When thermal ALD of Rh on Rh(111) from Rh(hfac)(CO)2, then CH3CH2I, then H2 (doses: 10 Pa for 2 s then 100 Pa for 10 s then 100 Pa for 10 s, with 5 s purges, hfac: hexafluoroacetylacetonate) is calculated with a mean-field microkinetic model on rev-vdW-DF2 (worse than guessing on published processes) (remark: this model missed its lab check; the model has no sink for the precursor's carbon, so any that stays limits growth; no growth of Rh, with solid C favoured; that may be false, as this functional puts deposition too far uphill), the net Rh growth per cycle at 100 °C is 0.020 atoms/nm². We ran a mean-field microkinetic model on r2SCAN+rVV10//rev-vdW-DF2 (worse than guessing on published processes) on an AB-type thermal ALD process (A = [RhCl(PF₃)₂]2, B = SiH₄) for RhSi on Si-terminated RhSi(011) in the MnP structure (lattice constants b < a < c) (doses: 10 Pa for 2 s then 100 Pa for 10 s, with 5 s purges) (remark: this model missed its lab check; growth from the precursor alone may be false; some by-products' volatility is assumed; saturation is unsure, as dense layers rebuild the surface; no growth of RhSi, with solid SiP favoured; that may be false, as this functional puts deposition too far uphill) and found that its net Rh growth per cycle at 200 °C is 0.00 atoms/nm² and its net Si growth per cycle at 200 °C is 0.00 atoms/nm².